First-principles data

InGaZnO$_{4}$ in the amorphous state, O atom (bonded to 1 In and 3 Zn; 3.80 Å from the defect) at interstitial H (charge -1; as a hydroxyl; nearest metals Zn at 2.4 Å, Ga at 2.4 Å, Zn at 2.7 Å, In at 3.1 Å and In at 3.3 Å) by HSE06 on r2SCAN geometries (remark: such values missed their lab check; a learned potential made the glass; metals trap two of the electrons, and in HSE06 such forms are almost never as stable as charge +1; includes a lasting rearrangement of the glass) -> NQCC C_Q for ¹⁷O 3.09 MHz
amorphous oxide with a metal composition of In:Ga:Zn = 1:1:4, O atom (bonded to 1 In, 1 Ga and 1 Zn; to 1 In, 1 Ga and 2 Zn without the defect; 3.53 Å from the defect) at interstitial H (charge +1; as a hydroxyl; nearest metals Ga at 2.5 Å, Zn at 2.5 Å, Zn at 2.5 Å, Zn at 2.6 Å and Zn at 2.9 Å) by DFT (r2SCAN) (remark: such values missed their lab check; a learned potential made the glass; the sign means little, as η is near 1) -> NQCC C_Q for ¹⁷O 2.96 MHz, asymmetry η$_{Q}$ of the quadrupole coupling tensor 0.91
amorphous oxide with a metal composition of In:Ga:Zn = 3:1:1, O atom (bonded to 4 In; 3.42 Å from the defect) at an O vacancy holding two H (charge +2; as one H on metal and a hydroxyl; the missing O was bonded to 3 In; nearest metals In at 1.8 Å, In at 2.5 Å, In at 2.7 Å, Zn at 3.3 Å and In at 3.5 Å) by HSE06 on r2SCAN geometries (remark: such values missed their lab check; a learned potential made the glass) -> NQCC C_Q for ¹⁷O -2.76 MHz
amorphous oxide with a metal composition of In:Ga:Zn = 1:1:2, O atom (bonded to 3 In and 1 Ga at 1.85 to 2.37 Å), defect-free, melt-quenched sample 3 by LAK on r2SCAN geometries (remark: such values missed their lab check; a learned potential made the glass) -> NQCC C_Q for ¹⁷O -3.07 MHz
amorphous oxide with a metal composition of In:Ga:Zn = 4:2:3, O atom (bonded to 2 In, 1 Ga and 1 Zn; 2.78 Å from the defect) at interstitial H (charge +1; as a hydroxyl; nearest metals Zn at 2.3 Å, In at 2.4 Å, Ga at 2.5 Å, Zn at 2.7 Å and In at 3.0 Å) by HSE06 on r2SCAN geometries (remark: such values missed their lab check; a learned potential made the glass; includes a lasting rearrangement of the glass) -> NQCC C_Q for ¹⁷O -2.55 MHz
Ga$_{2}$O$_{3}$ in the amorphous state, O atom (bonded to 3 Ga; 2.68 Å from the defect) (the lower in coupling of 2 such) at an O vacancy holding one H (charge -1; as H on metal; the missing O was bonded to 3 Ga; nearest metals Ga at 1.1 Å, Ga at 1.6 Å, Ga at 2.5 Å, Ga at 3.1 Å and Ga at 3.4 Å) by DFT (r2SCAN) (remark: such values missed their lab check; a learned potential made the glass; metals trap two of the electrons, and in HSE06 such forms are almost never as stable as charge +1) -> NQCC C_Q for ¹⁷O -6.16 MHz, asymmetry η$_{Q}$ of the quadrupole coupling tensor 0.70
amorphous oxide with a metal composition of In:Ga:Zn = 1:3:2, O atom (bonded to 3 Ga; 3.60 Å from the defect) at interstitial H (charge +1; as a hydroxyl; nearest metals Zn at 2.5 Å, In at 2.5 Å, Ga at 2.5 Å, Zn at 2.6 Å and In at 2.7 Å) by HSE06 on r2SCAN geometries (remark: such values missed their lab check; a learned potential made the glass) -> NQCC C_Q for ¹⁷O 5.13 MHz